Ge(100)-(2×1), with one H on each dimer atom, etch step (*Ge)2GeF2 + HF(g) + H2O(g) → (*Ge)GeF3 + *GeH + H2O(g) (HF breaking the Ge-Ge back bond, with H2O as the proton's relay; once the site has reacted with 1 HF), 1.28 nm² cell by r2SCAN+rVV10 → length of the new Ge-F bond in the product 1.75 Å, length of the new Ge-H bond in the product 1.55 Å
titanium-doped ZrO2 in the polar Pca2_1 phase, Ti on 6.25% of cation sites, Zr30Ti2O64 SQS supercell, one configuration, matched to the polar phase's (001) plane at -1% biaxial strain, own lowest-energy orientation by HSE06 on r2SCAN+rVV10 geometries (remark: not checked against measurements) → theoretical band gap (counting any defect levels) 4.71 eV